When BaZn2Si2O7 in Cmcm is calculated with r2SCAN, the ε_elec from r2SCAN is 2.88. We ran r2SCAN on CoGeS (010) in P21/c (no spin) and found that its surface energy γ is 1.27 J/m^2. We ran r2SCAN+DMFT at 600 K with J = 0.4 eV and a fixed double counting, paramagnetic, with an assumed rate for phonons on awaruite (FeNi3) (j: 0.4, double counting: fixed, bands: r2scan, kelvin: 600) and found that its DMFT-calculated dc resistivity in the PM phase at 600 K is 37 μΩ-cm. We ran r2SCAN on Co3Pd8 in C2/m and found that its mean atomic volume is 14.1 Å³ per atom.